DFT results

Formula, Space group, Functional, ΔHf [eV/atom]
Mn₄Ta₂O₉, Cc, DFT-r2SCAN, -2.50
mercury(II) bromide iodide (HgIBr), Pmc2₁, r²SCAN+rVV10, -0.43